Relaxed structures from a DFT study of a Ga vacancy near the interface of pseudomorphic Al0.5Ga0.5N on GaN(0001)

They can include metastable forms and reference structures, such as a clean host or a free molecule. Learned potentials proposed many of the starting structures, and made any amorphous part.

A periodic cell (Al40Ga119N160, charge +3), relaxed in r2SCAN:
319
Lattice="12.7344 0 0 0 11.0283 0 0 0 25.6158" pbc="T T T"
N 6.342 1.792 0.413
N 0 1.846 0.713
N 3.17 1.843 0.672
N 9.555 1.845 0.671
N 1.593 4.588 0.667
N 4.763 4.598 0.71
N 7.975 4.6 0.674
N 11.142 4.593 0.712
N -0.001 7.346 0.668
N 3.18 7.342 0.708
N 6.367 7.344 0.677
N 9.559 7.345 0.707
N 1.593 10.109 0.712
N 4.775 10.084 0.669
N 7.957 10.089 0.711
N 11.141 10.108 0.668
Ga 11.169 0.904 1.34
Ga 1.575 6.425 1.343
Ga 9.581 9.177 1.35
Ga 12.729 9.181 1.335
Ga 4.587 0.8 1.379
Ga 8.149 0.807 1.393
Ga 1.562 0.91 1.353
Ga 0.005 3.675 1.359
Ga 3.139 3.652 1.374
Ga 9.588 3.652 1.379
Ga 6.378 3.892 1.398
Ga 11.16 6.434 1.356
Ga 4.77 6.49 1.379
Ga 7.967 6.491 1.372
Ga 3.161 9.172 1.353
Ga 6.362 9.184 1.351
N 1.594 0.917 3.296
N 4.777 0.916 3.27
N 7.954 0.92 3.279
N 11.138 0.916 3.288
N 0.001 3.675 3.299
N 3.18 3.672 3.3
N 6.369 3.669 3.268
N 9.551 3.673 3.302
N 1.59 6.429 3.29
N 4.778 6.428 3.303
N 7.956 6.427 3.299
N 11.143 6.432 3.298
N 3.186 9.187 3.295
N 6.364 9.181 3.293
N 9.55 9.188 3.293
N 12.732 9.187 3.286
Ga 6.364 1.827 3.937
Ga 12.732 1.836 3.949
Ga 0.001 7.354 3.947
Ga 1.586 10.104 3.944
Ga 11.147 10.105 3.947
Ga 3.169 1.838 3.96
Ga 9.565 1.839 3.962
Ga 1.583 4.6 3.957
Ga 4.755 4.597 3.961
Ga 7.979 4.598 3.964
Ga 11.152 4.6 3.955
Ga 3.173 7.35 3.953
Ga 6.367 7.349 3.964
Ga 9.56 7.352 3.954
Ga 4.776 10.089 3.956
Ga 7.956 10.088 3.953
N 3.185 1.834 5.89
N 6.366 1.837 5.869
N 9.547 1.834 5.891
N 12.733 1.835 5.89
N 1.592 4.592 5.894
N 4.778 4.59 5.889
N 7.955 4.59 5.891
N 11.141 4.592 5.893
N 0 7.349 5.89
N 3.184 7.348 5.891
N 6.366 7.349 5.897
N 9.549 7.349 5.892
N 1.591 10.106 5.887
N 4.776 10.109 5.889
N 7.957 10.109 5.887
N 11.141 10.106 5.889
Ga 1.588 0.913 6.54
Ga 4.775 0.916 6.541
Ga 7.957 0.916 6.542
Ga 11.144 0.913 6.541
Ga -0.001 3.672 6.543
Ga 3.181 3.673 6.544
Ga 6.366 3.671 6.545
Ga 9.553 3.673 6.545
Ga 1.59 6.431 6.542
Ga 4.773 6.431 6.546
Ga 7.959 6.432 6.546
Ga 11.143 6.431 6.543
Ga -0.001 9.187 6.537
Ga 3.18 9.187 6.541
Ga 6.366 9.188 6.545
Ga 9.552 9.188 6.542
N 1.592 0.917 8.485
N 4.777 0.918 8.482
N 7.955 0.918 8.484
N 11.14 0.917 8.483
N 3.184 3.673 8.485
N 6.365 3.671 8.486
N 9.548 3.673 8.485
N 12.733 3.674 8.488
N 1.591 6.431 8.485
N 4.774 6.428 8.489
N 7.957 6.429 8.486
N 11.14 6.431 8.488
N 3.183 9.187 8.486
N 6.366 9.187 8.486
N 9.547 9.188 8.486
N 12.733 9.188 8.481
Ga 3.184 1.836 9.128
Ga 6.365 1.835 9.135
Ga 9.55 1.836 9.129
Ga 12.732 1.835 9.128
Ga 1.592 4.593 9.128
Ga 4.773 4.591 9.134
Ga 7.958 4.592 9.131
Ga 11.14 4.592 9.131
Ga 3.182 7.349 9.131
Ga 6.367 7.349 9.131
Ga 9.548 7.349 9.131
Ga 0 7.351 9.125
Ga 1.589 10.106 9.127
Ga 4.775 10.108 9.127
Ga 7.957 10.107 9.13
Ga 11.143 10.107 9.125
N 3.186 1.838 11.078
N 6.363 1.836 11.085
N 9.549 1.838 11.078
N 12.73 1.834 11.078
N 1.594 4.593 11.077
N 4.774 4.59 11.085
N 7.958 4.593 11.08
N 11.137 4.591 11.082
N 3.182 7.348 11.082
N 6.368 7.349 11.08
N 9.545 7.348 11.082
N 0.001 7.351 11.073
N 1.588 10.105 11.078
N 4.777 10.11 11.076
N 7.955 10.108 11.081
N 11.143 10.108 11.072
Ga 1.591 0.917 11.706
Ga 4.773 0.917 11.724
Ga 7.957 0.919 11.714
Ga 11.139 0.915 11.717
Ga 0 3.674 11.707
Ga 3.182 3.674 11.724
Ga 6.367 3.675 11.719
Ga 9.546 3.674 11.725
Ga 1.588 6.43 11.718
Ga 4.775 6.43 11.715
Ga 7.956 6.428 11.726
Ga 11.143 6.432 11.707
Ga 3.183 9.189 11.707
Ga 6.364 9.187 11.718
Ga 9.551 9.189 11.707
Ga 12.731 9.187 11.717
N 1.622 0.935 13.658
N 4.747 0.901 13.693
N 7.985 0.938 13.67
N 11.11 0.9 13.682
N 0.031 3.692 13.659
N 3.155 3.659 13.694
N 6.397 3.693 13.676
N 9.514 3.659 13.694
N 1.559 6.415 13.683
N 4.806 6.445 13.672
N 7.927 6.409 13.696
N 11.174 6.451 13.659
N 3.214 9.207 13.658
N 6.335 9.169 13.682
N 9.581 9.208 13.659
N 12.702 9.171 13.682
Ga 0 1.837 14.269
Al 3.18 1.835 14.257
Ga 6.367 1.841 14.287
Al 9.553 1.836 14.259
Al 1.589 4.596 14.257
Ga 4.779 4.592 14.289
Al 7.954 4.591 14.28
Ga 11.145 4.597 14.268
Al -0.001 7.353 14.259
Ga 3.18 7.353 14.269
Al 6.367 7.352 14.261
Ga 9.554 7.353 14.269
Ga 1.591 10.108 14.27
Al 4.775 10.105 14.257
Ga 7.959 10.105 14.268
Al 11.143 10.108 14.258
N 3.145 1.815 16.156
N 9.521 1.816 16.157
N 0.028 1.854 16.233
N 1.555 4.578 16.157
N 7.916 4.57 16.199
N 11.173 4.614 16.232
N 6.334 7.337 16.16
N 12.701 7.333 16.158
N 3.209 7.37 16.233
N 9.583 7.37 16.233
N 1.619 10.125 16.233
N 4.741 10.084 16.155
N 7.988 10.122 16.23
N 11.11 10.09 16.157
N 6.395 1.861 16.27
N 4.81 4.606 16.275
Al 1.59 0.917 16.789
Ga 4.753 0.903 16.778
Al 7.974 0.912 16.778
Ga 11.138 0.911 16.792
Al 0.002 3.676 16.785
Ga 3.159 3.662 16.778
Al 6.37 3.675 16.839
Ga 9.558 3.664 16.782
Ga 1.581 6.43 16.79
Al 4.776 6.449 16.779
Ga 7.954 6.445 16.782
Al 11.149 6.437 16.787
Al 3.183 9.193 16.788
Ga 6.359 9.191 16.793
Al 9.558 9.194 16.787
Ga 12.726 9.186 16.792
N 1.624 0.938 18.69
N 4.724 0.882 18.744
N 8.011 0.922 18.676
N 0.033 3.693 18.686
N 4.804 6.478 18.684
N 11.18 6.454 18.69
N 3.212 9.212 18.691
N 9.591 9.214 18.689
N 11.111 0.9 18.759
N 3.128 3.648 18.752
N 6.399 3.693 18.847
N 9.538 3.652 18.751
N 1.559 6.414 18.761
N 7.934 6.437 18.754
N 6.334 9.177 18.762
N 12.702 9.172 18.76
Ga 4.693 4.648 19.248
Ga 6.372 1.724 19.265
Ga 0.005 1.838 19.315
Al 3.173 1.823 19.322
Al 9.553 1.829 19.319
Al 1.57 4.595 19.312
Al 8.032 4.637 19.268
Ga 11.164 4.603 19.311
Ga 3.174 7.372 19.317
Al 6.366 7.362 19.314
Ga 9.574 7.372 19.314
Al 12.731 7.355 19.316
Ga 1.593 10.115 19.319
Al 4.763 10.097 19.327
Ga 7.974 10.101 19.326
Al 11.143 10.11 19.319
N 3.156 1.816 21.222
N 9.508 1.821 21.218
Al 6.361 3.662 21.159
N 1.555 4.576 21.215
N 7.952 4.592 21.2
N 6.334 7.328 21.22
N 12.7 7.334 21.218
N 4.744 10.095 21.225
N 11.107 10.092 21.219
N 6.395 1.831 21.26
N 0.031 1.855 21.285
N 4.786 4.619 21.273
N 11.175 4.615 21.287
N 3.217 7.37 21.292
N 9.584 7.375 21.291
N 1.624 10.128 21.29
N 7.986 10.133 21.291
Al 1.595 0.919 21.847
Ga 11.132 0.915 21.845
Al 0.003 3.672 21.832
Ga 3.161 3.656 21.815
Ga 9.557 3.66 21.821
Ga 1.58 6.431 21.836
Al 4.782 6.441 21.824
Ga 7.955 6.444 21.82
Al 11.151 6.439 21.84
Al 3.19 9.201 21.845
Ga 6.358 9.195 21.845
Al 9.553 9.206 21.846
Ga 12.726 9.19 21.844
Ga 4.781 0.922 21.908
Al 7.951 0.931 21.893
N 0.036 3.685 23.738
N 4.822 6.447 23.743
N 11.182 6.45 23.749
N 3.217 9.204 23.749
N 9.589 9.217 23.749
N 4.662 0.849 23.825
N 1.617 0.944 23.75
N 8.063 0.906 23.752
N 11.117 0.906 23.815
N 3.122 3.647 23.802
N 9.542 3.651 23.802
N 1.556 6.405 23.812
N 7.929 6.418 23.803
N 6.333 9.152 23.818
N 12.7 9.172 23.814
Ga 0.002 1.83 24.371
Al 3.178 1.81 24.38
Al 9.543 1.815 24.376
Al 1.54 4.594 24.385
Ga 11.205 4.603 24.376
Al -0.001 7.361 24.384
Ga 3.145 7.394 24.372
Al 6.373 7.359 24.396
Ga 9.6 7.408 24.37
Ga 1.592 10.119 24.368
Al 4.779 10.105 24.371
Ga 7.948 10.137 24.354
Al 11.143 10.118 24.377
Ga 4.459 4.763 24.469
Al 8.306 4.779 24.498
N 6.323 1.981 24.859

A periodic cell (Al40Ga119N160, charge +4, net moment 1 μB), relaxed in r2SCAN:
319
Lattice="12.7344 0 0 0 11.0283 0 0 0 25.6158" pbc="T T T"
N 6.826 1.901 0.218
N 0.019 1.84 0.708
N 3.187 1.838 0.661
N 9.625 1.839 0.688
N 1.608 4.579 0.66
N 4.788 4.569 0.681
N 8.004 4.61 0.674
N 11.166 4.594 0.712
N 0.013 7.342 0.668
N 3.199 7.321 0.704
N 6.376 7.337 0.674
N 9.572 7.338 0.711
N 1.608 10.099 0.712
N 4.789 10.075 0.668
N 7.983 10.05 0.745
N 11.157 10.1 0.677
Ga 6.409 3.727 1.271
Ga 1.584 6.413 1.349
Ga 0.005 9.169 1.349
Ga 4.51 0.741 1.423
Ga 8.124 0.823 1.352
Ga 1.559 0.897 1.366
Ga 11.194 0.891 1.368
Ga 0.021 3.672 1.367
Ga 3.161 3.656 1.374
Ga 9.608 3.66 1.387
Ga 11.172 6.43 1.366
Ga 4.798 6.451 1.377
Ga 7.974 6.467 1.378
Ga 3.159 9.137 1.367
Ga 6.377 9.161 1.38
Ga 9.604 9.16 1.381
N 6.382 3.634 3.196
N 1.607 0.907 3.297
N 4.783 0.9 3.273
N 7.969 0.906 3.256
N 11.157 0.903 3.301
N 0.014 3.665 3.301
N 3.192 3.662 3.291
N 9.566 3.663 3.303
N 1.6 6.419 3.289
N 4.791 6.411 3.296
N 7.966 6.418 3.3
N 11.155 6.423 3.301
N 0.011 9.177 3.292
N 3.197 9.173 3.297
N 6.374 9.169 3.305
N 9.567 9.175 3.31
Ga 6.388 1.821 3.924
Ga 4.791 4.57 3.933
Ga 7.971 4.576 3.937
Ga 0.009 1.83 3.963
Ga 3.175 1.838 3.972
Ga 9.572 1.825 3.956
Ga 1.596 4.591 3.962
Ga 11.161 4.59 3.963
Ga 0.011 7.343 3.957
Ga 3.188 7.329 3.957
Ga 6.379 7.331 3.97
Ga 9.568 7.336 3.966
Ga 1.597 10.092 3.957
Ga 4.788 10.067 3.974
Ga 7.972 10.086 3.954
Ga 11.16 10.093 3.965
N 0.008 1.828 5.897
N 3.193 1.826 5.893
N 6.373 1.826 5.858
N 9.554 1.824 5.887
N 1.601 4.584 5.895
N 4.79 4.577 5.869
N 7.957 4.577 5.872
N 11.149 4.584 5.897
N 0.007 7.341 5.895
N 3.192 7.338 5.892
N 6.373 7.34 5.898
N 9.555 7.339 5.899
N 1.6 10.098 5.893
N 4.782 10.1 5.896
N 7.964 10.101 5.887
N 11.15 10.098 5.899
Ga 4.785 0.91 6.544
Ga 7.963 0.908 6.542
Ga 11.148 0.907 6.547
Ga 3.193 3.669 6.543
Ga 6.373 3.66 6.541
Ga 9.554 3.665 6.539
Ga 1.597 6.423 6.548
Ga 4.782 6.417 6.543
Ga 7.965 6.417 6.544
Ga 0.006 9.178 6.548
Ga 3.186 9.176 6.55
Ga 6.376 9.178 6.55
Ga 9.557 9.179 6.547
Ga 1.596 0.905 6.55
Ga 0.006 3.666 6.55
Ga 11.149 6.423 6.55
N 1.595 0.912 8.492
N 4.78 0.913 8.483
N 7.957 0.913 8.485
N 11.142 0.913 8.488
N 0.001 3.67 8.492
N 3.188 3.669 8.484
N 6.368 3.665 8.483
N 9.549 3.669 8.482
N 1.594 6.426 8.489
N 4.777 6.421 8.487
N 7.959 6.421 8.485
N 11.143 6.426 8.493
N 0.002 9.184 8.488
N 3.186 9.182 8.491
N 6.369 9.182 8.489
N 9.549 9.183 8.491
Ga -0.001 1.831 9.132
Ga 3.188 1.833 9.131
Ga 6.367 1.831 9.136
Ga 9.551 1.833 9.13
Ga 1.595 4.589 9.13
Ga 4.777 4.585 9.135
Ga 7.96 4.586 9.132
Ga 11.14 4.587 9.132
Ga 0.002 7.346 9.13
Ga 3.185 7.342 9.133
Ga 6.37 7.342 9.131
Ga 9.549 7.343 9.133
Ga 1.592 10.101 9.133
Ga 4.778 10.104 9.13
Ga 7.959 10.103 9.134
Ga 11.144 10.103 9.129
N 3.185 1.837 11.082
N 6.361 1.836 11.089
N 9.546 1.838 11.082
N 12.728 1.833 11.083
N 1.593 4.592 11.08
N 4.773 4.589 11.088
N 7.955 4.592 11.083
N 11.133 4.589 11.085
N 3.181 7.346 11.086
N 6.366 7.348 11.082
N 9.542 7.347 11.086
N 12.733 7.35 11.079
N 1.586 10.104 11.084
N 4.775 10.11 11.08
N 7.953 10.108 11.086
N 11.14 10.107 11.077
Ga 1.588 0.917 11.708
Ga 4.771 0.916 11.726
Ga 7.955 0.919 11.716
Ga 11.136 0.915 11.719
Ga 3.18 3.673 11.724
Ga 6.366 3.674 11.72
Ga 9.542 3.673 11.727
Ga 12.731 3.674 11.707
Ga 1.585 6.43 11.718
Ga 4.774 6.429 11.716
Ga 7.953 6.427 11.727
Ga 11.139 6.431 11.709
Ga 3.181 9.188 11.708
Ga 6.362 9.186 11.719
Ga 9.548 9.189 11.709
Ga 12.727 9.187 11.719
N 1.614 0.939 13.663
N 4.741 0.904 13.7
N 7.978 0.941 13.677
N 11.102 0.903 13.688
N 0.022 3.696 13.663
N 3.149 3.662 13.698
N 6.392 3.696 13.683
N 9.507 3.662 13.701
N 1.552 6.418 13.686
N 4.8 6.448 13.677
N 7.921 6.412 13.702
N 11.166 6.454 13.664
N 3.208 9.21 13.663
N 6.33 9.173 13.688
N 9.574 9.211 13.665
N 12.694 9.175 13.687
Al 3.172 1.838 14.256
Ga 6.36 1.845 14.288
Al 9.545 1.84 14.261
Ga 12.725 1.84 14.267
Al 1.581 4.6 14.254
Ga 4.772 4.596 14.286
Al 7.949 4.595 14.282
Ga 11.136 4.6 14.267
Ga 3.173 7.355 14.265
Al 6.361 7.356 14.261
Ga 9.547 7.357 14.27
Al 12.726 7.356 14.257
Ga 1.583 10.111 14.266
Al 4.769 10.107 14.257
Ga 7.953 10.109 14.269
Al 11.134 10.112 14.261
N 3.133 1.821 16.16
N 9.509 1.823 16.166
N 0.013 1.86 16.237
N 1.542 4.584 16.157
N 7.907 4.577 16.209
N 11.16 4.621 16.238
N 6.326 7.345 16.167
N 12.689 7.34 16.161
N 3.198 7.375 16.233
N 9.572 7.38 16.241
N 1.607 10.13 16.234
N 4.732 10.089 16.163
N 7.978 10.132 16.239
N 11.097 10.097 16.167
N 6.384 1.869 16.284
N 4.801 4.614 16.281
Al 1.574 0.922 16.779
Ga 4.74 0.909 16.77
Al 7.964 0.92 16.78
Ga 11.125 0.918 16.793
Ga 3.146 3.672 16.767
Al 6.359 3.685 16.834
Ga 9.548 3.67 16.784
Al 12.723 3.683 16.779
Ga 1.569 6.437 16.782
Al 11.136 6.445 16.785
Al 4.766 6.459 16.774
Ga 7.946 6.453 16.782
Al 3.169 9.197 16.779
Ga 6.353 9.198 16.791
Al 9.544 9.203 16.791
Ga 12.714 9.191 16.787
N 1.601 0.944 18.685
N 7.996 0.936 18.693
N 0.017 3.701 18.686
N 3.111 3.66 18.745
N 4.794 6.492 18.684
N 11.163 6.465 18.694
N 3.195 9.218 18.686
N 9.569 9.229 18.706
N 4.706 0.89 18.751
N 11.09 0.911 18.774
N 9.526 3.657 18.765
N 1.544 6.423 18.758
N 7.923 6.447 18.761
N 6.33 9.19 18.775
N 12.685 9.182 18.761
N 6.385 3.704 18.868
Ga 6.351 1.742 19.243
Ga 4.67 4.664 19.236
Al 3.145 1.837 19.295
Al 9.536 1.84 19.33
Ga 12.722 1.85 19.305
Al 1.553 4.606 19.302
Al 8.024 4.65 19.269
Ga 11.153 4.615 19.306
Ga 3.158 7.378 19.306
Al 6.356 7.372 19.312
Ga 9.56 7.383 19.315
Al 12.717 7.364 19.31
Ga 1.576 10.121 19.306
Al 4.746 10.096 19.306
Ga 7.96 10.121 19.337
Al 11.129 10.118 19.318
Al 6.338 3.689 21.137
N 3.12 1.83 21.199
N 1.538 4.585 21.208
N 7.939 4.602 21.207
N 6.324 7.345 21.224
N 12.688 7.345 21.215
N 4.725 10.089 21.21
N 11.091 10.102 21.223
N 9.473 1.829 21.259
N 0.007 1.865 21.285
N 6.355 1.852 21.274
N 4.763 4.635 21.265
N 11.162 4.631 21.287
N 3.202 7.376 21.286
N 9.567 7.399 21.299
N 1.608 10.135 21.285
N 7.965 10.186 21.351
Al 1.568 0.924 21.831
Ga 4.73 0.919 21.798
Ga 11.122 0.919 21.834
Ga 3.142 3.672 21.799
Ga 9.55 3.687 21.824
Al 12.723 3.684 21.828
Ga 1.565 6.438 21.827
Al 4.767 6.452 21.817
Ga 7.945 6.456 21.823
Al 11.138 6.457 21.837
Al 3.166 9.198 21.831
Ga 6.341 9.203 21.843
Ga 12.713 9.195 21.839
Al 7.902 0.985 21.878
Al 9.539 9.226 21.853
N 4.504 0.762 23.726
N 1.598 0.939 23.74
N 0.031 3.69 23.735
N 4.815 6.454 23.734
N 11.174 6.474 23.746
N 3.2 9.2 23.741
N 11.094 0.902 23.807
N 3.115 3.651 23.786
N 9.559 3.666 23.805
N 1.547 6.409 23.805
N 7.931 6.426 23.802
N 6.33 9.162 23.824
N 12.688 9.178 23.811
N 9.563 9.262 23.761
N 7.879 1.065 23.928
Al 3.114 1.846 24.389
Ga 12.728 1.841 24.376
Al 9.644 1.887 24.435
Al 1.535 4.602 24.383
Ga 11.215 4.632 24.384
Al 6.371 7.344 24.402
Ga 3.138 7.38 24.375
Ga 9.594 7.417 24.385
Al 12.731 7.368 24.388
Al 4.759 10.04 24.394
Ga 1.577 10.114 24.375
Ga 7.935 10.072 24.444
Al 11.145 10.119 24.399
Ga 4.459 4.764 24.458
Al 8.3 4.779 24.5
N 7.007 1.982 24.584

A periodic cell (Al40Ga119N160, net moment 1 μB), relaxed in r2SCAN:
319
Lattice="12.7344 0 0 0 11.0283 0 0 0 25.6158" pbc="T T T"
N 0.003 1.843 0.731
N 3.171 1.843 0.688
N 9.56 1.843 0.69
N 1.59 4.595 0.684
N 4.768 4.6 0.734
N 7.969 4.599 0.69
N 11.147 4.597 0.731
N 3.181 7.35 0.729
N 6.366 7.346 0.684
N -0.001 7.352 0.683
N 9.558 7.351 0.73
N 1.593 10.111 0.728
N 4.773 10.093 0.687
N 7.962 10.097 0.731
N 11.142 10.11 0.683
N 6.364 1.837 0.979
Ga 4.725 0.888 1.333
Ga 8.007 0.897 1.339
Ga 11.144 0.916 1.34
Ga 6.374 3.728 1.348
Ga 9.553 3.672 1.348
Ga 1.583 6.429 1.341
Ga 7.96 6.438 1.342
Ga 6.367 9.182 1.344
Ga 9.562 9.189 1.349
Ga 12.727 9.187 1.337
Ga 1.587 0.92 1.355
Ga 0.005 3.681 1.354
Ga 3.174 3.676 1.35
Ga 4.778 6.443 1.353
Ga 11.151 6.436 1.353
Ga 3.18 9.185 1.353
N 1.592 0.919 3.308
N 4.765 0.912 3.3
N 7.968 0.915 3.308
N 11.143 0.917 3.3
N 0.002 3.677 3.309
N 3.18 3.675 3.305
N 6.369 3.686 3.31
N 9.551 3.676 3.304
N 1.589 6.431 3.3
N 4.776 6.435 3.307
N 7.958 6.433 3.301
N 11.146 6.434 3.308
N 3.183 9.189 3.307
N 6.365 9.187 3.302
N 9.555 9.19 3.306
N 12.732 9.189 3.298
Ga 3.179 1.839 3.942
Ga 6.367 1.836 3.925
Ga 9.556 1.839 3.94
Ga 12.733 1.838 3.938
Ga 1.59 4.597 3.942
Ga 4.771 4.598 3.939
Ga 7.965 4.598 3.942
Ga 11.144 4.596 3.938
Ga 0.001 7.354 3.939
Ga 3.181 7.351 3.937
Ga 6.368 7.351 3.941
Ga 9.552 7.352 3.936
Ga 1.589 10.108 3.936
Ga 4.775 10.103 3.941
Ga 7.96 10.104 3.936
Ga 11.144 10.109 3.938
N -0.001 1.838 5.894
N 3.183 1.838 5.896
N 6.366 1.837 5.885
N 9.551 1.838 5.895
N 1.591 4.595 5.897
N 4.774 4.595 5.894
N 7.959 4.595 5.896
N 11.142 4.595 5.895
N 0 7.352 5.895
N 3.183 7.351 5.894
N 6.367 7.351 5.896
N 9.55 7.352 5.893
N 1.591 10.109 5.893
N 4.775 10.108 5.895
N 7.958 10.108 5.893
N 11.143 10.109 5.894
Ga 1.59 0.918 6.529
Ga 4.776 0.919 6.527
Ga 7.957 0.918 6.525
Ga 11.143 0.918 6.529
Ga -0.001 3.675 6.53
Ga 3.183 3.676 6.53
Ga 6.366 3.674 6.526
Ga 9.551 3.676 6.529
Ga 1.591 6.433 6.53
Ga 4.774 6.433 6.53
Ga 7.959 6.433 6.529
Ga 11.142 6.433 6.529
Ga -0.001 9.19 6.529
Ga 3.182 9.189 6.529
Ga 6.367 9.19 6.528
Ga 9.55 9.19 6.528
N 1.59 0.918 8.486
N 4.774 0.919 8.481
N 7.957 0.918 8.483
N 11.141 0.918 8.483
N 3.182 3.676 8.484
N 6.365 3.675 8.484
N 9.55 3.676 8.483
N 12.733 3.675 8.487
N 1.591 6.433 8.484
N 4.774 6.432 8.486
N 7.958 6.433 8.484
N 11.141 6.433 8.486
N -0.001 9.19 8.483
N 3.182 9.19 8.486
N 6.366 9.19 8.483
N 9.549 9.19 8.485
Ga 3.184 1.838 9.117
Ga 6.365 1.837 9.119
Ga 9.55 1.838 9.117
Ga 12.732 1.837 9.12
Ga 1.591 4.595 9.118
Ga 4.773 4.594 9.12
Ga 7.959 4.595 9.117
Ga 11.14 4.594 9.12
Ga 0 7.353 9.118
Ga 3.181 7.351 9.121
Ga 6.367 7.352 9.118
Ga 9.549 7.351 9.12
Ga 1.589 10.108 9.12
Ga 4.775 10.11 9.117
Ga 7.957 10.108 9.119
Ga 11.142 10.109 9.118
N 3.184 1.839 11.071
N 6.363 1.836 11.076
N 9.551 1.839 11.071
N 12.73 1.836 11.077
N 1.592 4.596 11.072
N 4.771 4.593 11.077
N 7.959 4.596 11.071
N 11.138 4.593 11.077
N 0.001 7.353 11.072
N 3.179 7.35 11.078
N 6.368 7.353 11.072
N 9.547 7.35 11.077
N 1.588 10.107 11.078
N 4.776 10.11 11.071
N 7.955 10.107 11.076
N 11.143 10.11 11.072
Ga 1.591 0.919 11.706
Ga 4.772 0.917 11.716
Ga 7.959 0.919 11.705
Ga 11.139 0.917 11.716
Ga 0 3.676 11.705
Ga 3.18 3.674 11.716
Ga 6.367 3.676 11.705
Ga 9.547 3.674 11.716
Ga 1.588 6.432 11.716
Ga 4.775 6.433 11.705
Ga 7.955 6.431 11.716
Ga 11.142 6.434 11.706
Ga 3.183 9.191 11.706
Ga 6.364 9.189 11.715
Ga 9.55 9.191 11.705
Ga 12.731 9.189 11.716
N 1.621 0.937 13.657
N 4.742 0.9 13.681
N 7.989 0.937 13.656
N 11.11 0.9 13.681
N 0.03 3.694 13.657
N 3.151 3.658 13.681
N 6.397 3.694 13.657
N 9.518 3.658 13.681
N 1.559 6.415 13.681
N 7.926 6.415 13.68
N 4.805 6.451 13.657
N 11.173 6.452 13.657
N 3.213 9.208 13.657
N 6.334 9.172 13.68
N 9.581 9.208 13.657
N 12.701 9.172 13.681
Ga -0.001 1.839 14.276
Al 3.182 1.838 14.263
Ga 6.367 1.838 14.275
Al 9.549 1.838 14.263
Al 1.59 4.595 14.263
Ga 4.775 4.596 14.275
Al 7.958 4.595 14.263
Ga 11.142 4.596 14.275
Ga 3.183 7.353 14.276
Al 6.366 7.352 14.262
Ga 9.551 7.353 14.276
Al 12.733 7.352 14.264
Ga 1.591 10.11 14.276
Al 4.774 10.109 14.263
Ga 7.959 10.11 14.275
Al 11.141 10.109 14.264
N 3.148 1.818 16.157
N 9.516 1.818 16.156
N 0.028 1.855 16.233
N 6.395 1.855 16.231
N 1.556 4.576 16.157
N 4.803 4.612 16.232
N 7.924 4.576 16.157
N 11.171 4.613 16.232
N 6.333 7.332 16.156
N 12.7 7.334 16.159
N 3.211 7.369 16.233
N 9.579 7.37 16.233
N 1.619 10.126 16.233
N 4.74 10.089 16.157
N 7.987 10.126 16.232
N 11.108 10.09 16.157
Al 1.593 0.921 16.799
Ga 4.766 0.914 16.802
Al 7.962 0.921 16.798
Ga 11.132 0.914 16.804
Al 0.002 3.679 16.799
Ga 3.173 3.671 16.801
Al 6.37 3.678 16.797
Ga 9.542 3.671 16.801
Ga 1.582 6.429 16.804
Al 4.778 6.436 16.798
Ga 7.95 6.429 16.803
Al 11.145 6.436 16.8
Al 3.185 9.192 16.799
Ga 6.358 9.184 16.802
Al 9.553 9.193 16.8
Ga 12.724 9.186 16.806
N 1.623 0.939 18.692
N 7.991 0.939 18.689
N 0.033 3.696 18.692
N 6.401 3.696 18.69
N 4.809 6.454 18.69
N 11.176 6.454 18.693
N 3.215 9.21 18.692
N 9.584 9.211 18.692
N 4.741 0.899 18.76
N 11.108 0.901 18.761
N 3.147 3.658 18.758
N 9.519 3.658 18.756
N 1.557 6.415 18.763
N 7.926 6.416 18.76
N 6.333 9.169 18.759
N 12.7 9.173 18.765
Ga 0.004 1.842 19.335
Al 3.176 1.836 19.328
Ga 6.374 1.84 19.331
Al 9.543 1.836 19.331
Al 1.585 4.592 19.331
Ga 4.779 4.599 19.326
Al 7.956 4.593 19.325
Ga 11.148 4.6 19.334
Al 6.362 7.348 19.333
Ga 3.19 7.356 19.333
Ga 9.557 7.359 19.335
Al 12.727 7.351 19.333
Ga 1.597 10.114 19.335
Al 4.77 10.104 19.328
Ga 7.964 10.114 19.334
Al 11.134 10.108 19.335
N 3.145 1.821 21.216
N 9.512 1.823 21.217
N 1.554 4.576 21.224
N 7.928 4.573 21.213
N 6.331 7.325 21.226
N 12.698 7.335 21.225
N 4.741 10.083 21.217
N 11.103 10.092 21.227
N 0.029 1.857 21.295
N 6.393 1.854 21.295
N 4.8 4.611 21.283
N 11.174 4.615 21.295
N 3.215 7.368 21.295
N 9.581 7.372 21.295
N 1.623 10.128 21.297
N 7.983 10.124 21.288
Al 6.372 3.671 21.844
Al 1.596 0.924 21.863
Ga 4.776 0.917 21.852
Al 7.955 0.925 21.89
Ga 11.123 0.919 21.869
Al 0.003 3.679 21.863
Ga 3.173 3.67 21.857
Ga 9.541 3.669 21.863
Ga 1.581 6.429 21.861
Al 4.78 6.429 21.864
Ga 7.952 6.422 21.863
Al 11.146 6.438 21.865
Al 3.19 9.193 21.863
Ga 6.359 9.183 21.862
Al 9.548 9.198 21.87
Ga 12.722 9.189 21.865
N 8.119 0.873 23.729
N 6.406 3.899 23.704
N 4.539 0.781 23.76
N 1.614 0.941 23.761
N 11.121 0.906 23.828
N 0.038 3.7 23.761
N 3.139 3.662 23.823
N 9.53 3.662 23.825
N 1.552 6.413 23.823
N 7.939 6.418 23.826
N 4.805 6.453 23.763
N 11.184 6.454 23.761
N 3.211 9.194 23.761
N 6.335 9.154 23.825
N 9.59 9.203 23.764
N 12.698 9.173 23.826
Al 9.54 1.841 24.403
Ga 12.731 1.847 24.392
Al 3.145 1.861 24.413
Al 1.581 4.599 24.399
Ga 4.759 4.591 24.403
Al 7.993 4.6 24.413
Ga 11.153 4.601 24.391
Ga 3.18 7.344 24.392
Al 6.371 7.339 24.398
Ga 9.565 7.361 24.39
Al 12.73 7.355 24.398
Ga 1.595 10.113 24.388
Al 4.779 10.06 24.41
Ga 7.951 10.131 24.389
Al 11.134 10.114 24.395
